First-principles data

formula  space group  system  functional  remark  K_0 [GPa]  experiment
Fe2PtMn9  P4/mmm, no. 123  -  MACE-MPA-0 (machine-learned potential)  -  126  -
Ta3Co8Al  C2/m, no. 12  -  PET-OMat-S (machine-learned potential)  -  218  -
BaCaO2  P-6m2  -  GGA-PBEsol  -  89  -
Hf4ZrCN4  R3m  -  PET-MAD-S 1.6 (machine-learned potential)  -  220  -
Fe4PtNi3  Cmmm, no. 65  -  MACE-MPA-0 (machine-learned potential)  -  182  -
Sc4AlN5  Immm  -  GGA-PBEsol  -  218  -
Li4H3O3I  P21/m  -  PW91  -  20  -
Ga3B2P5  R3m  -  PET-OMAD-S (machine-learned potential)  -  102  -
CuIO3  P63, no. 173  -  MACE-MPA-0 (machine-learned potential)  doubtful: it relaxed to a cell whose proportions differ from the given one's by over 8%  27  -
cubic perovskite SrTaO3  Pm-3m, no. 221  -  GGA-PBEsol  -  200  -
ordered CdS0.5Se0.5  P4/mmm, no. 123  -  r2SCAN+rVV10  -  80  -
Hf3W3Si2C4  P3m1, no. 156  -  SevenNet-l3i5 (machine-learned potential)  -  216  -
zinc-blende AlP  -  -  GGA-PBE  -  81  bulk modulus 95 GPa
ThPd4Al8  I4/mmm  on the lattice of ThCu4Al8  GGA-PBEsol  -  173  -
Pb2CdSe3  P-3m1, no. 164  -  GGA-PBE  -  51  -
Sn3N4  I-43d, no. 220  -  PET-OMat-S+D3(BJ) (machine-learned potential)  -  71  Sn3N4 (γ, spinel, Fd-3m): bulk modulus 149 GPa (equation of state)